First-principles data

Task: estimate the derived from HSE06, and from the study of doping limits (r²SCAN, against HSE06's band edges) result for ZnGa2GeP4 [I-42m, No. 121].
Answer: energy difference between the n-type and p-type doping limits 1.13 eV

Q: What does derived from HSE06, and from the study of doping limits (r²SCAN, against HSE06's band edges) give for Li4MgN2 [C2/m, No. 12]?
A: The energy difference between the n-type and p-type doping limits is 0.85 eV.

Q: What does derived from HSE06, and from the study of doping limits (r²SCAN, against HSE06's band edges) give for Sc2S3 [Fddd]?
A: The energy difference between the n-type and p-type doping limits is 2.04 eV.

Q: What does derived from HSE06, and from the study of doping limits (r²SCAN+rVV10, against HSE06's band edges) give for NaSbO2 [C2/c]?
A: The energy difference between the n-type and p-type doping limits is 1.43 eV.

Task: estimate the derived from HSE06, and from the study of doping limits (r²SCAN+rVV10, against HSE06's band edges) result for NaSiSe2 [P2/c, No. 13].
Answer: energy difference between the n-type and p-type doping limits 0.69 eV

Q: What does derived from HSE06, and from the study of doping limits (r²SCAN, against HSE06's band edges) give for Cu2Ga3Al3TeS9 [P1, No. 1]?
A: The energy difference between the n-type and p-type doping limits is 0.63 eV.

Task: estimate the derived from HSE06, and from the study of doping limits (r²SCAN+rVV10, against HSE06's band edges) result for LiTlMg2Zn4S8 [P-42m, No. 111].
Answer: energy difference between the n-type and p-type doping limits 0.65 eV

Q: What does derived from HSE06, and from the study of doping limits (r²SCAN, against HSE06's band edges) give for Cu3Al4PS6 [R3, No. 146]?
A: The energy difference between the n-type and p-type doping limits is 1.24 eV.

Q: What does derived from HSE06, and from the study of doping limits (r²SCAN+rVV10, against HSE06's band edges) give for MgGa2TeSe3 [P1, No. 1]?
A: The energy difference between the n-type and p-type doping limits is 0.93 eV.

Q: What does derived from HSE06, and from the study of doping limits (r²SCAN, against HSE06's band edges) give for Zn2PCl [I-42d, No. 122]?
A: The energy difference between the n-type and p-type doping limits is 0.99 eV.

Task: estimate the derived from HSE06, and from the study of doping limits (r²SCAN+rVV10, against HSE06's band edges) result for Ti3Sn2O8 [R-3m].
Answer: energy difference between the n-type and p-type doping limits 0.81 eV

Q: What does derived from HSE06, and from the study of doping limits (r²SCAN, against HSE06's band edges) give for MgAl6SiAs8 [Pmn21, No. 31]?
A: The energy difference between the n-type and p-type doping limits is 0.58 eV.

Task: estimate the derived from HSE06, and from the study of doping limits (r²SCAN, against HSE06's band edges) result for Zn4PSe2I [I-42m, No. 121].
Answer: energy difference between the n-type and p-type doping limits 0.55 eV

Q: What does derived from HSE06, and from the study of doping limits (r²SCAN, against HSE06's band edges) give for Zn2PtO4 [P21/m, No. 11]?
A: The energy difference between the n-type and p-type doping limits is 0.97 eV.

Task: estimate the derived from HSE06, and from the study of doping limits (r²SCAN+rVV10, against HSE06's band edges) result for ZnAlAsSe [R3m, No. 160].
Answer: energy difference between the n-type and p-type doping limits 1.54 eV

Q: What does derived from HSE06, and from the study of doping limits (r²SCAN, against HSE06's band edges) give for rock-salt ZnO?
A: The energy difference between the n-type and p-type doping limits is 2.46 eV.

Task: estimate the derived from HSE06, and from the study of doping limits (r²SCAN, against HSE06's band edges) result for Mg4HgAl2Se8 [P2, No. 3].
Answer: energy difference between the n-type and p-type doping limits 0.56 eV

Task: estimate the derived from HSE06, and from the study of doping limits (r²SCAN+rVV10, against HSE06's band edges) result for LiMg2Al5Te10 [I-4, No. 82].
Answer: energy difference between the n-type and p-type doping limits 0.63 eV

Task: estimate the derived from HSE06, and from the study of doping limits (r²SCAN+rVV10, against HSE06's band edges) result for BeGaPSe [R3m, No. 160].
Answer: energy difference between the n-type and p-type doping limits 1.85 eV

Q: What does derived from HSE06, and from the study of doping limits (r²SCAN+rVV10, against HSE06's band edges) give for Hg3CdTe4 [P-43m]?
A: The energy difference between the n-type and p-type doping limits is 1.15 eV.

Task: estimate the derived from HSE06, and from the study of doping limits (r²SCAN, against HSE06's band edges) result for LiAl5Te8 [P-42m, No. 111].
Answer: energy difference between the n-type and p-type doping limits 1.04 eV

Task: estimate the derived from HSE06, and from the study of doping limits (r²SCAN, against HSE06's band edges) result for MgSnP2 [I-42d].
Answer: energy difference between the n-type and p-type doping limits 1.27 eV

Task: estimate the derived from HSE06, and from the study of doping limits (r²SCAN+rVV10, against HSE06's band edges) result for SrSnO2 [Pmmn].
Answer: energy difference between the n-type and p-type doping limits 1.16 eV

Task: estimate the derived from HSE06, and from the study of doping limits (r²SCAN, against HSE06's band edges) result for NaGeS2 [P2/m].
Answer: energy difference between the n-type and p-type doping limits 1.50 eV

Task: estimate the derived from HSE06, and from the study of doping limits (r²SCAN, against HSE06's band edges) result for AgMgZnAlO4 [Pc].
Answer: energy difference between the n-type and p-type doping limits 1.12 eV

Q: What does derived from HSE06, and from the study of doping limits (r²SCAN, against HSE06's band edges) give for NaLiMgSiTe4 [Pc, No. 7]?
A: The energy difference between the n-type and p-type doping limits is 0.48 eV.

Task: estimate the derived from HSE06, and from the study of doping limits (r²SCAN+rVV10, against HSE06's band edges) result for Mg2GeTe4 [I-4, No. 82].
Answer: energy difference between the n-type and p-type doping limits 1.11 eV

Q: What does derived from HSE06, and from the study of doping limits (r²SCAN, against HSE06's band edges) give for Al4Si13C15PN3 [P3, No. 143]?
A: The energy difference between the n-type and p-type doping limits is 1.03 eV.

Q: What does derived from HSE06, and from the study of doping limits (r²SCAN, against HSE06's band edges) give for LiMg14InS16 [I4/mmm]?
A: The energy difference between the n-type and p-type doping limits is 0.87 eV.

Q: What does derived from HSE06, and from the study of doping limits (r²SCAN, against HSE06's band edges) give for AgZn6AlTe2S6 [Pmn21, No. 31]?
A: The energy difference between the n-type and p-type doping limits is 0.85 eV.

Q: What does derived from HSE06, and from the study of doping limits (r²SCAN, against HSE06's band edges) give for SrHgS2 [R-3m, No. 166]?
A: The energy difference between the n-type and p-type doping limits is 2.69 eV.

Task: estimate the derived from HSE06, and from the study of doping limits (r²SCAN+rVV10, against HSE06's band edges) result for KAgCuNbSe4 [Ama2, No. 40].
Answer: energy difference between the n-type and p-type doping limits 1.10 eV